{"compound": "a-InZnO (In:Zn = 1:3)", "system": "Zn atom (bonded to 5 O at 1.94 to 2.44 Å), defect-free, melt-quenched sample 7", "method": "r²SCAN", "remark": "such values missed their lab check; a learned potential made the glass", "⁶⁷Zn quadrupole coupling C_Q (eQV_zz/h) [MHz]": 23.6, "quadrupolar asymmetry parameter ηQ": 0.66}
{"compound": "association complex formed by RuH2Cl2 and AlH3 in the gas phase before they exchange ligands to yield RuH3Cl and AlH2Cl", "system": "spin multiplicity 3", "method": "ωB97M-V//ωB97X-D3(BJ)", "remark": "not checked against measurements", "enthalpy relative to the separated reactants at 298 K [kJ mol⁻¹]": -77.4}
{"compound": "gas-phase ligand exchange NbH3Cp2 + AlCl3 → NbH3CpCl + AlCpCl2", "method": "ωB97M-V//ωB97X-D3(BJ)", "remark": "not checked against measurements", "ΔH of reaction at 298 K [kJ mol⁻¹]": 134.2, "reaction Gibbs energy ΔrG at 100 °C and 1 bar [kJ mol⁻¹]": 116.5, "reaction Gibbs energy ΔrG at 200 °C and 1 bar [kJ mol⁻¹]": 112.1, "reaction Gibbs energy ΔrG at 300 °C and 1 bar [kJ mol⁻¹]": 107.8, "reaction Gibbs energy ΔrG at 400 °C and 1 bar [kJ mol⁻¹]": 103.4}
{"compound": "shorted PbZr0.5Ti0.5O3-based FeCAP (P4mm phase, (001) orientation) with Ag(001) electrodes", "system": "16 cation planes thick, ending in (Zr,Ti)O2 below and PbO above, ordered alloy, fcc Ag strained to fit the film, single domain", "method": "RPBE on r2SCAN+rVV10 geometries", "remark": "not checked against measurements; sensitive to the k-mesh; an interface reacted; a band edge may be pinned at the Fermi level; such voltages were far off in lab checks, mostly with the wrong sign", "built-in potential at zero displacement field (top minus bottom electron barrier) [V]": 0.29}
{"compound": "the reaction H2* → 2 H* on Al-terminated RuAl(100) precovered with 3.7 N(CH3)2 per nm²", "system": "1.07 nm² cell", "method": "harmonic transition-state theory on r2SCAN+rVV10//rev-vdW-DF2", "remark": "the same calculation in rev-vdW-DF2 missed its lab check on clean surfaces' barriers; the layer rearranges into a lower form than its reference; the layer has a lower arrangement that the search missed; counts from the reactant's rearranged layer", "log10 of the forward rate constant in s⁻¹ at 200 °C": 0.9, "log10 of the forward rate constant in s⁻¹ at 300 °C": 2.4, "log10 of the forward rate constant in s⁻¹ at 400 °C": 3.4}
{"compound": "SiH2Br2* → SiHBr2* + H* on the Si-terminated (10-11) surface of hexagonal MoSi2", "method": "r2SCAN+rVV10//rev-vdW-DF2", "remark": "not checked against measurements; the surface itself rearranges; a bond is so stretched that an adsorbate may be little more than its pieces", "reaction energy for separately adsorbed reactants and products [eV]": -1.30}
{"compound": "diamond cubic silicon", "system": "N_i-Sn_Si pair, μ_tot(q = +1) = 0 μB, μ_tot(q = 0) = 1 μB", "method": "r²SCAN", "remark": "such values missed their lab check", "0 K emission peak width (FWHM) for capture of a CBM electron by the +1 charge state [eV]": 0.10, "emission bandwidth at 0 K for hole capture by a center of charge 0 [eV]": 0.10}
{"compound": "Ni3Si", "space_group": "Pm-3m", "system": "interstitial Cl, most stable site, Cl taken from Cl2 gas", "method": "PBEsol on rescaled r2SCAN geometries", "remark": "not checked against measurements; the small cell strains the interstitial, raising its energy", "energy of solution ΔE_sol (ZPE not included) [eV]": 6.20, "ZPE-corrected solution energy (ZPE from r2SCAN) [eV]": 6.25}
{"compound": "interstitial H near the interface of SiO2 on the polar faces of 4H-SiC (model 3)", "system": "5.0 Å into the amorphous SiO2 from interface 1, the Si face, (0001), of 4H-SiC against SiO2, bonded to 1 O at charge +1, bonded to 1 Si at charge -1", "method": "TASK", "remark": "one site in one model; the same calculation in HSE06 missed its lab check", "E(+1/-1) − EV in terms of the 4H-SiC valence band edge [eV]": 1.64}
{"compound": "a-Ga2O3", "system": "O atom (of a hydroxyl; neighbours Ga at 1.92 Å (which has 3 O), Ga at 1.96 Å (5 O); H at 0.978 Å; 0.98 Å from the defect) at interstitial H (charge -1; as a hydroxyl; nearest metals Ga at 2.5 Å, Ga at 2.5 Å, Ga at 2.8 Å, Ga at 2.9 Å and Ga at 3.1 Å)", "method": "LAK on r2SCAN geometries", "remark": "such values missed their lab check; a learned potential made the glass; metals trap two of the electrons", "C_Q(¹⁷O) [MHz]": 6.57, "quadrupolar asymmetry parameter ηQ": 0.42}
{"compound": "palladium silicide (Pd2Si)", "space_group": "P-62m", "system": "vacancy-mediated Sc diffusion, substitutional on the Pd site, paired with V_Pd", "method": "r²SCAN", "scandium Bader net charge in the minimum-energy state [e]": 1.66, "m_Sc, lowest-energy state [Bohr magnetons]": 0, "relaxation volume Ω_rel of the lowest-energy state [Å³]": -0.8, "minimum Sc-Pd distance in the ground state [Å]": 2.79, "minimum Sc-Si distance in the ground state [Å]": 2.84}
{"compound": "(Ca, Hf)-codoped w-Al0.67Sc0.33N with Ca on 4.17% and Hf on 4.17% of cation sites", "system": "fully relaxed Al28Sc16Hf2Ca2N48 supercell, one special quasi-random structure", "method": "r2SCAN+rVV10", "mean net Bader charge of Al [e]": 2.49, "mean net Bader charge of Sc [e]": 1.88, "mean net Bader charge of Hf [e]": 2.32, "mean net Bader charge of Ca [e]": 1.42, "mean net Bader charge of N [e]": -2.23}